A neutral Bi-site vacancy in Pd3Au4Bi (I4/mmm, tetragonal) (32-atom host supercell) was studied in HISS, where its density of states within about 0.4 eV of the Fermi level equals 0.293 states/eV per atom. A neutral Bi-site vacancy (site 2 of 5) in Bi5SbS4Te5 (P1, triclinic) (30 atoms per supercell, pure elements as reference) was studied in r2SCAN+D3(BJ) (remark: doubtful), where its formation energy equals 1.89 eV. Within r2SCAN+SOC, a sheet of W2S3Te (C2/m) (3 layers) (remark: doubtful) is found to have an ionization energy of 5.36 eV. Within r2SCAN+SOC, Ag replacing W in WRh3 (P63/mmc, hexagonal) (on 1 of 6 sublattice sites) is found to have a density of states within about 0.4 eV of the Fermi level of 0.802 states/eV per atom. Within SevenNet-0 (machine-learned potential), TaTi3Ru4 (Im-3m) is found to have a formation energy of -0.69 eV/atom. A neutral Se vacancy (next to 3 Mn and 1 V) in VMn2Se3 (Pm) (24-atom cell) was studied in hybrid DFT (HSE06), where its computed widest gap near the Fermi level equals 0.538 eV, its computed gap between filled and empty levels equals 0.538 eV, its net spin moment of the cell equals 0.000 μB and its largest spin moment on one atom equals 4.365 μB. The (11-20) face of YScAsTe (R3m, rhombohedral) (t_film = 8.0 Å) was studied in optPBE-vdW (remark: doubtful: it includes the strain energy of another functional's geometry), where its surface energy equals 1.11 J/m2. The (100) face of IrRh (Pmmn, orthorhombic) (t_film = 12.1 Å) was studied in rev-vdW-DF2, where its work function equals 5.05 eV. Within DFT-PBEsol, the (100) face of BaSrPtO3 (C2/m, monoclinic) (t_film = 19.4 Å) is found to have an electron affinity of 1.60 eV. InGaAlTe4 (I-4, tetragonal) was studied in DFT (r2SCAN) (remark: doubtful: it relaxed to a cell whose proportions differ from the given one's by over 8%), where its computed band gap equals 0.00 eV. A (110) film of Sr3Pd2Ge4 (about 8 Å thick (on the ordered crystal's own axes), with Cu for the outermost Pd) was studied in optB88-vdW, where its density of states within about 0.2 eV of the Fermi level equals 0.571 states/eV per atom. Within HISS, the (010) surface of SrZrSe3 (Pnma) (5.9 Å film) is found to have an electron affinity of 4.12 eV.